DFT results

r²SCAN run on Mn2Co3Ga [P-3m1] finished: volume = 11.8 Å³ per atom
r²SCAN run on BeZr2C2 [P63/mmc, no. 194] finished: volume = 11.5 Å³ per atom